Computed values

[r2SCAN+rVV10] a-La₀.₃₉Hf₀.₃₃Zr₀.₂₈Ox (remark: a learned potential made the glass; this method failed its lab check; its conductivities tend to be low): Allen-Feldman thermal conductivity at 600 K = 0.902 W m⁻¹ K⁻¹